According to r²SCAN, tetragonal PtNi₂Co (I4̄m2) has an E_form of -0.09 eV/atom.
At the r²SCAN level, monoclinic Rb₂KCmF₆ (P2₁/c) shows a total magnetic moment of 7 μB per formula unit and a saturation magnetization of 0.39 T.
According to r²SCAN, orthorhombic AgBa₂Ge₂Si (Fmmm) has an ε″ (interband, 0.5 eV) of 11, an ε″ (interband, 0.75 eV) of 25, an ε″ (interband, 1 eV) of 16, an ε″ (interband, 1.25 eV) of 13, an ε″ (interband, 1.5 eV) of 13 and an ε″ (interband, 2 eV) of 15.
At the r²SCAN level, tetragonal RhRu₄V₅ (P4/mmm) shows a L* of 80, a CIE 1976 a* coordinate of 4, a colour coordinate b* of -3 and a C* of 5.
According to r2SCAN + SOC, triclinic C₁₃H₁₅N₃O₈ (P1̄) has a valence-band spin splitting of 0.00 meV, a k-linear spin-splitting coefficient of the valence band of 0.00 eV Å, a spin splitting of the conduction band of 0.00 meV and a conduction band spin splitting parameter αc of 0.00 eV Å.
At the r²SCAN level, orthorhombic Cu₁₀MgSc (Pmmm) shows a real part of the dielectric function at 633 nm of -11 and a dielectric loss factor ε″ at 633 nm wavelength of 14.
According to r2SCAN+U, RaCe2VO5 (Immm) has a theoretical min. direct gap of 0.53 eV and a theoretical band gap including spin-orbit coupling of 0.46 eV.
At the r²SCAN level, CuSn2SeS3 (R-3m) shows a copper 3d density of states at the Fermi energy per eV per copper atom of 0.15, a tin 5s density of states at the Fermi energy per eV per tin atom of 0.44, a tin 5p density of states at the Fermi energy per eV per tin atom of 0.026, a selenium 4p density of states at the Fermi energy per eV per selenium atom of 0.32 and a sulfur 3p density of states at the Fermi energy per eV per sulfur atom of 0.37.
According to r²SCAN, hexagonal IrLa (P6₃/mmc) has a DOS at EF with SOC of 0.32 per eV per atom and a cohesive energy per atom with spin-orbit coupling (SOC) of 5.88 eV/atom.
According to r2SCAN+rVV10, BaAg2Te2 (I4/mmm) has a main component Vzz of the EFG tensor at Te of 11.4 ×10²¹ V/m² and a ηQ(Te) of 0.00.
At the r2SCAN+rVV10 level, monoclinic LaSrBr₅ (P2₁/m) shows an E_form of -2.27 eV/atom.
According to r²SCAN, tetragonal PtRhV₂ (P4/mmm) has a V spin moment magnitude (with SOC) of 0.78 Bohr magnetons.